Calculated properties

Crystal; Functional; ZPE correction to the energy of the transition state for passing through, relative to the free gas [eV]
single He atom on a freestanding 1H-WSe2 monolayer with one Se vacancy in the top surface; r2SCAN+rVV10; 0.107